Calculated properties

Formula	Space group	Theory	Remark	Result
Mg2GeTe4	Pnma	r²SCAN	-	magnetic moment per atom 0.00 μB per atom
RhPtSe2I2	P2/m	r²SCAN+rVV10	-	electron effective mass for density of states calculations 1.41 m_e; smallest principal value of the conduction-band effective mass tensor 0.44 m_e; heaviest principal electron mass 2.87 m_e; interband spacing to the next-higher band at the electron band edge 0.98 eV; hole density-of-states effective mass 2.56 m_e; smallest principal effective mass of holes 0.67 m_e
SnInLiSe4	I-4	r²SCAN+rVV10	-	magnetic moment per atom 0.00 μB per atom
CaCl2F8	P4/mcc	r²SCAN	-	highest zone-centre vibrational wavenumber excluding the longitudinal-optical (LO) shift 698 1/cm; differential Raman cross-section per unit volume of the most intense peak between 120 and 400 cm⁻¹ 87.3 10⁻⁹ per cm and steradian; total Raman scattering efficiency in the 120–400 cm⁻¹ range (excluding LO modes) 321.3 10⁻⁹ per cm and steradian; integrated intensity of the strongest Raman peak between 120 and 400 cm⁻¹ relative to the whole spectrum 12 %
CdPtCa2	Fm-3m	r²SCAN, for the best-conducting or the mean polarisation	above a zero of ε1 at 4.41 eV that is too damped to count	lowest plasmon energy for the electric field along the most conductive direction or averaged over directions 9.25 eV
CuLaSiH	P3m1	r²SCAN+rVV10	-	magnetic moment per atom 0.00 μB per atom
MoWS4	P-6m2	r²SCAN+D4	-	minimum splitting between the top two valence bands near the VBM 0.58 eV; smallest principal effective mass of holes 0.68 m_e; largest principal effective mass of holes 0.88 m_e; vertical energy spacing from the valence band edge to the next band below 1.12 eV; average in-plane hole effective mass 0.68 m_e
Pb2InSbO6	R3	r²SCAN	-	effective mass of electrons 0.54 m_e